First-principles data

formula; case; functional; E_vac − E_CBM [eV]; experiment
(100)-oriented ferroelectric orthorhombic zirconium oxide surface; 5.3 Å thin film; r2SCAN0; 2.69; ZrO2 (phase not stated): electron affinity 2.4 eV
(010)-oriented monoclinic hafnium dioxide surface; 10.3 Å thin film; HSE06@PBE; 1.54; HfO2 (phase not stated): electron affinity 2.5 eV